First-principles data

Task: estimate the MACE-MPA-0 (machine-learned potential) result for Sr5SSe4 (I4/mmm).
Answer: formation energy -2.09 eV/atom

Task: estimate the MACE-MPA-0 (machine-learned potential) result for cubic TiAu3 (Pm-3m).
Answer: formation energy -0.12 eV/atom

Q: What does DFT-PBEsol give for orthorhombic Zr2MnVPt4 (Cmmm) (remark: doubtful)?
A: The formation energy is -0.71 eV/atom.

Q: What does DFT (LDA) give for Nb2CrCu (Fm-3m)?
A: The formation energy is 0.18 eV/atom.